DFT results

Q: What does PBEsol give for Zn₂Cu₄MnMg in P4/mmm?
A: The V/N is 12.9 A^3/atom.

Q: What does N12 give for Ru₇Ag in Fm3̄m (same cell size and shape as AgAl₇)?
A: The density of electronic states g(E) within roughly 0.2 eV on either side of the Fermi level is 1.712 states/eV per atom.